Relaxed structures from a DFT study of N on Ge's site at the Lomer edge dislocation in Ge (Fd-3m)

They can include metastable forms and reference structures, such as a clean host or a free molecule. Learned potentials proposed many of the starting structures, and made any amorphous part.

The defect in the dipole's cell (Ge559N, charge -1), relaxed in r2SCAN:
560
Lattice="19.962 -20.1924 -2.0262 19.9653 20.1924 1.9898 0 0 16.0607" pbc="T T T"
Ge 12.602 -12.169 -0.059
Ge 27.827 -0.511 -0.061
Ge 33.37 -0.505 -0.065
Ge 20.057 -18.04 -0.017
Ge 18.178 -16.554 -0.014
Ge 22.159 -16.591 -0.019
Ge 20.492 -12.276 -0.018
Ge 24.509 -12.274 -0.021
Ge 16.591 -12.217 -0.01
Ge 14.624 -10.831 -0.047
Ge 18.563 -10.796 -0.014
Ge 22.505 -10.826 -0.019
Ge 26.576 -10.847 -0.024
Ge 8.653 -6.775 -0.01
Ge 12.648 -6.778 -0.014
Ge 16.523 -6.62 -0.012
Ge 20.404 -6.499 -0.016
Ge 24.435 -6.455 -0.02
Ge 28.557 -6.307 -0.024
Ge 32.652 -6.302 -0.03
Ge 10.651 -5.478 -0.011
Ge 6.788 -5.265 -0.008
Ge 14.514 -5.271 -0.013
Ge 18.364 -5.069 -0.013
Ge 22.345 -5.038 -0.018
Ge 26.404 -4.952 -0.021
Ge 34.806 -4.946 -0.033
Ge 30.604 -4.768 -0.025
Ge 9.408 -1.31 -0.007
Ge 11.903 -1.311 -0.009
Ge 1.605 -0.75 0
Ge 5.637 -0.823 -0.003
Ge 15.668 -0.825 -0.014
Ge 19.69 -0.756 -0.017
Ge 23.719 -0.696 -0.022
Ge 37.489 -0.691 -0.039
Ge 30.594 4.155 1.877
Ge 28.647 8.028 1.934
Ge 26.626 9.371 1.95
Ge 19.688 -19.445 1.991
Ge 22.345 -15.158 1.989
Ge 18.365 -15.137 1.994
Ge 20.402 -13.7 1.992
Ge 24.435 -13.737 1.987
Ge 16.522 -13.593 1.995
Ge 14.638 -9.475 1.971
Ge 10.646 -9.444 1.99
Ge 18.564 -9.405 1.994
Ge 22.506 -9.372 1.989
Ge 26.576 -9.345 1.984
Ge 30.607 -9.332 1.981
Ge 8.636 -8.115 1.993
Ge 12.658 -8.119 1.989
Ge 16.57 -8.016 1.981
Ge 20.495 -7.926 1.992
Ge 24.51 -7.92 1.987
Ge 28.585 -7.821 1.983
Ge 10.655 -4.179 1.999
Ge 6.877 -3.904 2.001
Ge 14.432 -3.909 1.996
Ge 18.18 -3.655 1.996
Ge 22.162 -3.604 1.987
Ge 26.274 -3.473 1.972
Ge 34.934 -3.466 1.962
Ge 30.601 -3.222 1.975
Ge 8.883 -2.601 2
Ge 12.428 -2.604 1.998
Ge 5.194 -2.221 2.004
Ge 16.113 -2.224 1.995
Ge 20.057 -2.161 1.993
Ge 24.072 -2.105 1.988
Ge 37.141 -2.102 1.97
Ge 28.247 -1.93 1.965
Ge 32.956 -1.928 1.96
Ge 8.281 1.971 2.002
Ge 13.024 1.971 1.996
Ge 4.113 2.111 2.009
Ge 17.183 2.112 1.99
Ge 21.189 2.154 1.989
Ge 25.131 2.222 1.987
Ge 36.068 2.219 1.979
Ge 28.81 2.604 1.987
Ge 32.376 2.6 1.986
Ge 10.652 3.244 2
Ge 6.308 3.497 2.005
Ge 14.992 3.503 1.994
Ge 19.092 3.61 1.991
Ge 23.062 3.648 1.987
Ge 26.808 3.908 1.984
Ge 34.383 3.898 1.978
Ge 8.626 7.827 2.002
Ge 12.669 7.83 1.997
Ge 16.744 7.927 1.992
Ge 20.757 7.928 1.986
Ge 24.657 7.988 1.987
Ge 10.647 9.34 1.999
Ge 14.678 9.353 1.996
Ge 18.746 9.379 1.989
Ge 22.686 9.41 1.987
Ge 30.608 9.415 1.965
Ge 24.742 13.583 1.986
Ge 16.818 13.75 1.994
Ge 20.855 13.705 1.99
Ge 22.899 15.131 1.989
Ge 18.912 15.163 1.992
Ge 30.601 5.456 3.939
Ge 20.06 -18.04 3.998
Ge 18.18 -16.555 4
Ge 22.162 -16.59 3.996
Ge 20.498 -12.272 4
Ge 24.511 -12.272 3.996
Ge 16.589 -12.221 4.002
Ge 12.645 -12.111 4.002
Ge 14.653 -10.79 4.001
Ge 18.563 -10.801 4.001
Ge 22.509 -10.821 3.999
Ge 26.578 -10.844 3.993
Ge 8.652 -6.786 4.005
Ge 12.649 -6.79 4.001
Ge 16.507 -6.647 4
Ge 20.404 -6.499 3.997
Ge 24.438 -6.447 3.989
Ge 28.558 -6.303 3.988
Ge 32.651 -6.299 3.983
Ge 10.651 -5.489 4.004
Ge 6.791 -5.272 4.007
Ge 14.512 -5.278 4.002
Ge 18.352 -5.087 3.999
Ge 22.344 -5.035 3.995
Ge 26.408 -4.941 3.985
Ge 34.802 -4.935 3.974
Ge 30.604 -4.763 3.984
Ge 9.408 -1.31 4.006
Ge 11.902 -1.311 4.004
Ge 5.641 -0.823 4.011
Ge 15.664 -0.825 4.001
Ge 19.685 -0.754 3.998
Ge 1.61 -0.748 4.015
Ge 23.712 -0.697 3.997
Ge 37.497 -0.691 3.979
Ge 27.813 -0.55 3.99
Ge 33.386 -0.545 3.985
Ge 7.871 0.555 4.01
Ge 13.436 0.557 4.004
Ge 3.764 0.695 4.016
Ge 17.537 0.699 3.998
Ge 21.561 0.752 3.997
Ge 25.583 0.827 3.994
Ge 35.619 0.825 3.985
Ge 29.347 1.315 3.992
Ge 31.84 1.312 3.991
Ge 10.65 4.779 4.008
Ge 6.445 4.959 4.013
Ge 14.852 4.962 4.002
Ge 18.905 5.042 3.998
Ge 22.877 5.064 3.995
Ge 26.728 5.269 3.991
Ge 34.473 5.259 3.985
Ge 8.601 6.313 4.01
Ge 12.697 6.316 4.005
Ge 16.818 6.465 4.001
Ge 20.843 6.505 3.996
Ge 24.716 6.612 3.992
Ge 32.596 6.749 3.976
Ge 28.61 6.754 3.98
Ge 26.619 10.726 3.967
Ge 18.747 10.832 3.997
Ge 22.692 10.8 3.994
Ge 14.677 10.855 4.003
Ge 24.688 12.187 3.98
Ge 16.742 12.283 4
Ge 20.76 12.278 3.996
Ge 12.665 12.375 4.004
Ge 23.087 16.545 3.998
Ge 19.096 16.598 3.998
Ge 21.206 18.035 3.999
Ge 19.69 -19.447 6.004
Ge 22.345 -15.158 6.005
Ge 18.365 -15.137 6.007
Ge 20.402 -13.701 6.006
Ge 24.435 -13.738 6.002
Ge 16.522 -13.593 6.008
Ge 14.639 -9.474 6.03
Ge 10.647 -9.443 6.015
Ge 18.566 -9.403 6.007
Ge 22.511 -9.366 6.006
Ge 26.577 -9.34 6
Ge 30.607 -9.328 5.997
Ge 8.636 -8.114 6.018
Ge 12.659 -8.118 6.014
Ge 16.571 -8.015 6.02
Ge 20.497 -7.923 6.006
Ge 24.515 -7.908 6.004
Ge 28.586 -7.816 5.999
Ge 10.655 -4.179 6.009
Ge 6.878 -3.904 6.013
Ge 14.432 -3.909 6.008
Ge 18.179 -3.656 6.002
Ge 22.159 -3.607 6.003
Ge 26.261 -3.492 6.001
Ge 34.947 -3.484 5.99
Ge 30.601 -3.234 5.995
Ge 8.883 -2.602 6.012
Ge 12.428 -2.605 6.01
Ge 5.195 -2.222 6.017
Ge 16.112 -2.224 6.008
Ge 20.055 -2.161 6.002
Ge 24.068 -2.109 6.005
Ge 37.145 -2.106 5.986
Ge 28.232 -1.965 5.998
Ge 32.971 -1.963 5.992
Ge 8.282 1.971 6.017
Ge 13.023 1.971 6.011
Ge 4.115 2.112 6.023
Ge 17.182 2.113 6.005
Ge 21.187 2.155 6.004
Ge 25.131 2.222 6
Ge 36.069 2.22 5.991
Ge 28.815 2.606 5.996
Ge 32.372 2.602 5.994
Ge 10.652 3.244 6.015
Ge 6.31 3.497 6.02
Ge 14.991 3.502 6.01
Ge 19.09 3.611 6.006
Ge 23.061 3.647 6.002
Ge 26.81 3.906 5.998
Ge 34.382 3.896 5.993
Ge 30.594 4.167 5.994
Ge 8.627 7.829 6.018
Ge 12.668 7.832 6.013
Ge 16.742 7.929 6.009
Ge 20.751 7.932 6.004
Ge 24.658 7.984 5.999
Ge 28.604 8.087 5.995
Ge 10.647 9.343 6.016
Ge 14.676 9.356 6.012
Ge 18.741 9.383 6.007
Ge 22.685 9.405 6.001
Ge 26.597 9.411 5.997
Ge 30.608 9.418 5.993
Ge 24.758 13.556 5.998
Ge 20.856 13.705 6.003
Ge 16.816 13.756 6.003
Ge 22.911 15.114 6.001
Ge 18.913 15.166 6.005
Ge 20.057 -18.042 8.013
Ge 18.179 -16.555 8.013
Ge 22.16 -16.592 8.011
Ge 20.493 -12.274 8.015
Ge 24.51 -12.272 8.01
Ge 16.591 -12.217 8.012
Ge 14.624 -10.83 8.048
Ge 18.563 -10.795 8.014
Ge 22.507 -10.823 8.012
Ge 26.577 -10.844 8.007
Ge 8.652 -6.774 8.021
Ge 12.648 -6.777 8.017
Ge 16.524 -6.618 8.014
Ge 20.407 -6.496 8.014
Ge 24.44 -6.446 8.015
Ge 28.558 -6.302 8.009
Ge 32.651 -6.297 8.004
Ge 10.651 -5.478 8.019
Ge 6.788 -5.264 8.022
Ge 14.515 -5.27 8.018
Ge 18.366 -5.067 8.014
Ge 22.347 -5.034 8.014
Ge 26.41 -4.939 8.018
Ge 34.8 -4.934 8.006
Ge 30.604 -4.762 8.007
Ge 9.408 -1.311 8.02
Ge 11.902 -1.312 8.018
Ge 1.612 -0.752 8.028
Ge 5.64 -0.824 8.025
Ge 15.665 -0.826 8.015
Ge 19.684 -0.757 8.011
Ge 23.712 -0.697 8.012
Ge 37.497 -0.692 7.995
Ge 27.813 -0.551 8.005
Ge 33.386 -0.545 8
Ge 7.871 0.554 8.024
Ge 13.436 0.556 8.018
Ge 3.764 0.695 8.03
Ge 17.537 0.699 8.012
Ge 21.56 0.75 8.01
Ge 25.584 0.827 8.006
Ge 35.62 0.825 7.997
Ge 29.347 1.315 8
Ge 31.84 1.312 7.998
Ge 10.65 4.778 8.023
Ge 6.445 4.959 8.028
Ge 14.852 4.962 8.017
Ge 18.905 5.041 8.014
Ge 22.877 5.064 8.008
Ge 26.728 5.269 8.005
Ge 34.473 5.259 8
Ge 30.601 5.457 8.048
Ge 8.601 6.313 8.025
Ge 12.697 6.316 8.02
Ge 16.818 6.465 8.017
Ge 20.843 6.504 8.011
Ge 24.716 6.613 8.006
Ge 32.596 6.75 8.007
Ge 28.609 6.755 8.011
Ge 26.618 10.727 8.027
Ge 18.742 10.839 8.014
Ge 22.69 10.803 8.008
Ge 14.675 10.859 8.019
Ge 24.687 12.189 8.018
Ge 16.737 12.294 8.016
Ge 20.758 12.281 8.01
Ge 12.664 12.38 8.02
Ge 23.089 16.545 8.005
Ge 19.098 16.596 8.014
Ge 21.208 18.033 8.009
Ge 12.601 -12.169 8.063
Ge 19.678 -19.446 10.02
Ge 22.341 -15.16 10.02
Ge 18.359 -15.142 10.025
Ge 20.399 -13.703 10.023
Ge 24.433 -13.739 10.018
Ge 16.538 -13.577 10.02
Ge 10.646 -9.428 10.03
Ge 14.661 -9.437 10.02
Ge 18.568 -9.401 10.022
Ge 22.51 -9.37 10.02
Ge 26.578 -9.344 10.015
Ge 30.607 -9.331 10.012
Ge 8.633 -8.103 10.03
Ge 12.661 -8.108 10.026
Ge 16.589 -7.991 10.02
Ge 20.499 -7.924 10.021
Ge 24.512 -7.918 10.018
Ge 28.586 -7.82 10.014
Ge 10.655 -4.174 10.027
Ge 6.876 -3.899 10.03
Ge 14.433 -3.904 10.025
Ge 18.184 -3.65 10.023
Ge 22.163 -3.604 10.021
Ge 26.274 -3.473 10.03
Ge 34.933 -3.465 10.02
Ge 30.601 -3.222 10.017
Ge 8.882 -2.598 10.029
Ge 12.428 -2.601 10.027
Ge 5.192 -2.218 10.033
Ge 16.114 -2.221 10.024
Ge 20.06 -2.157 10.022
Ge 24.073 -2.104 10.023
Ge 37.14 -2.102 10.004
Ge 28.248 -1.93 10.032
Ge 32.955 -1.927 10.025
Ge 8.282 1.97 10.032
Ge 13.024 1.97 10.026
Ge 4.113 2.11 10.038
Ge 17.183 2.111 10.019
Ge 21.189 2.152 10.019
Ge 25.132 2.222 10.012
Ge 36.068 2.219 10.004
Ge 28.811 2.604 10.004
Ge 32.375 2.601 10.003
Ge 10.652 3.243 10.03
Ge 6.309 3.496 10.034
Ge 14.992 3.502 10.024
Ge 19.092 3.61 10.022
Ge 23.062 3.647 10.016
Ge 26.809 3.908 10.011
Ge 34.383 3.898 10.006
Ge 8.626 7.828 10.032
Ge 12.669 7.831 10.028
Ge 16.744 7.928 10.023
Ge 20.756 7.93 10.019
Ge 24.656 7.989 10.01
Ge 10.647 9.342 10.03
Ge 14.677 9.355 10.027
Ge 18.744 9.382 10.021
Ge 22.685 9.411 10.015
Ge 26.626 9.372 10.045
Ge 30.609 9.416 10.02
Ge 24.741 13.584 10.012
Ge 20.853 13.708 10.019
Ge 16.813 13.758 10.03
Ge 22.898 15.133 10.015
Ge 18.91 15.167 10.023
Ge 30.593 4.157 10.11
Ge 28.647 8.03 10.055
Ge 20.003 -18.037 12.029
Ge 18.104 -16.555 12.03
Ge 22.128 -16.592 12.027
Ge 20.499 -12.273 12.029
Ge 24.511 -12.273 12.025
Ge 16.597 -12.213 12.031
Ge 12.666 -12.084 12.032
Ge 10.644 -10.77 12.033
Ge 14.672 -10.768 12.03
Ge 18.57 -10.794 12.03
Ge 22.51 -10.823 12.027
Ge 26.578 -10.846 12.022
Ge 8.651 -6.77 12.036
Ge 12.65 -6.774 12.032
Ge 16.522 -6.621 12.031
Ge 20.405 -6.498 12.029
Ge 24.435 -6.454 12.025
Ge 28.557 -6.307 12.021
Ge 32.652 -6.302 12.016
Ge 10.651 -5.477 12.035
Ge 6.787 -5.262 12.037
Ge 14.516 -5.268 12.033
Ge 18.364 -5.07 12.031
Ge 22.346 -5.037 12.027
Ge 26.404 -4.952 12.025
Ge 34.806 -4.946 12.013
Ge 30.604 -4.768 12.017
Ge 9.408 -1.308 12.037
Ge 11.903 -1.309 12.035
Ge 5.637 -0.822 12.043
Ge 15.668 -0.824 12.032
Ge 19.692 -0.753 12.03
Ge 1.604 -0.748 12.047
Ge 23.72 -0.695 12.032
Ge 37.489 -0.691 12.014
Ge 7.868 0.555 12.04
Ge 13.44 0.557 12.034
Ge 3.758 0.695 12.045
Ge 17.543 0.699 12.027
Ge 21.572 0.751 12.026
Ge 25.597 0.827 12.018
Ge 35.607 0.824 12.009
Ge 29.36 1.384 12.043
Ge 31.828 1.382 12.043
Ge 10.65 4.779 12.037
Ge 6.443 4.957 12.043
Ge 14.854 4.961 12.032
Ge 18.908 5.039 12.03
Ge 22.882 5.059 12.026
Ge 26.707 5.285 12.009
Ge 34.496 5.273 12.003
Ge 8.6 6.312 12.04
Ge 12.698 6.315 12.036
Ge 16.82 6.463 12.032
Ge 20.845 6.501 12.028
Ge 24.701 6.627 12.018
Ge 18.744 10.834 12.028
Ge 22.688 10.804 12.023
Ge 26.597 10.764 12.017
Ge 14.675 10.856 12.034
Ge 24.669 12.212 12.018
Ge 16.74 12.284 12.031
Ge 20.756 12.28 12.025
Ge 12.665 12.376 12.035
Ge 19.095 16.599 12.032
Ge 23.084 16.55 12.025
Ge 21.203 18.038 12.028
Ge 27.828 -0.511 12.056
Ge 33.37 -0.505 12.05
Ge 28.641 6.687 12.098
Ge 32.565 6.679 12.095
Ge 30.601 5.268 12.307
Ge 19.679 -19.447 14.038
Ge 22.34 -15.16 14.034
Ge 18.358 -15.142 14.036
Ge 20.399 -13.704 14.034
Ge 24.433 -13.739 14.031
Ge 16.537 -13.577 14.043
Ge 10.646 -9.429 14.037
Ge 14.66 -9.438 14.041
Ge 18.567 -9.402 14.039
Ge 22.509 -9.371 14.036
Ge 26.577 -9.344 14.03
Ge 30.607 -9.332 14.027
Ge 8.634 -8.104 14.042
Ge 12.661 -8.108 14.038
Ge 16.589 -7.992 14.042
Ge 20.499 -7.924 14.037
Ge 24.512 -7.918 14.033
Ge 28.586 -7.821 14.029
Ge 10.655 -4.175 14.043
Ge 6.877 -3.9 14.046
Ge 14.433 -3.905 14.041
Ge 18.183 -3.652 14.038
Ge 22.16 -3.608 14.035
Ge 26.261 -3.495 14.032
Ge 34.947 -3.485 14.021
Ge 30.601 -3.237 14.026
Ge 8.882 -2.598 14.044
Ge 12.428 -2.601 14.043
Ge 5.192 -2.22 14.049
Ge 16.114 -2.222 14.04
Ge 20.059 -2.159 14.037
Ge 24.07 -2.112 14.036
Ge 37.143 -2.109 14.017
Ge 28.235 -1.967 14.029
Ge 32.967 -1.963 14.023
Ge 8.274 1.971 14.048
Ge 13.031 1.971 14.042
Ge 17.205 2.112 14.036
Ge 21.242 2.157 14.035
Ge 25.244 2.223 14.029
Ge 35.956 2.219 14.022
Ge 29.03 2.831 14.026
Ge 32.163 2.826 14.025
Ge 10.652 3.245 14.045
Ge 15.004 3.502 14.04
Ge 19.123 3.609 14.037
Ge 23.134 3.647 14.032
Ge 26.893 3.968 14.028
Ge 34.303 3.959 14.023
N 30.599 4.112 14.025
Ge 8.627 7.828 14.047
Ge 12.668 7.83 14.043
Ge 16.741 7.928 14.038
Ge 20.75 7.931 14.033
Ge 24.65 7.993 14.029
Ge 28.584 8.116 14.026
Ge 10.647 9.341 14.045
Ge 14.676 9.354 14.042
Ge 18.74 9.381 14.035
Ge 22.679 9.411 14.031
Ge 26.578 9.434 14.027
Ge 24.743 13.582 14.029
Ge 16.818 13.75 14.039
Ge 20.855 13.706 14.034
Ge 22.9 15.131 14.032
Ge 18.912 15.164 14.037
Ge 4.09 2.112 14.054
Ge 6.296 3.496 14.05
Ge 30.602 5.268 15.742
Ge 32.565 6.68 15.949
Ge 17.542 0.698 16.045
Ge 21.57 0.749 16.045
Ge 25.595 0.828 16.043
Ge 35.607 0.824 16.034
Ge 29.359 1.384 16.009
Ge 31.828 1.382 16.007
Ge 14.854 4.961 16.047
Ge 18.909 5.039 16.042
Ge 22.883 5.06 16.037
Ge 26.707 5.284 16.046
Ge 34.496 5.274 16.041
Ge 12.698 6.315 16.05
Ge 16.82 6.463 16.045
Ge 20.846 6.5 16.038
Ge 24.702 6.628 16.039
Ge 28.642 6.686 15.953
Ge 18.744 10.833 16.044
Ge 22.689 10.804 16.04
Ge 26.597 10.763 16.038
Ge 14.676 10.855 16.049
Ge 24.669 12.211 16.04
Ge 16.74 12.284 16.046
Ge 20.756 12.28 16.041
Ge 23.085 16.549 16.041
Ge 19.098 16.594 16.045
Ge 21.204 18.036 16.043
Ge 7.868 0.554 16.056
Ge 13.438 0.556 16.051
Ge 3.758 0.694 16.062
Ge 10.65 4.779 16.053
Ge 6.443 4.958 16.058
Ge 8.6 6.312 16.055
Ge 12.664 12.375 16.051
